{"compound": "monoclinic Fe₈Co₂Ga", "space_group": "C2/m, no. 12", "method": "r²SCAN", "remark": "34% if the elements aren't told apart", "surface area fraction of the dominant form on the equilibrium crystal shape [%]": 18}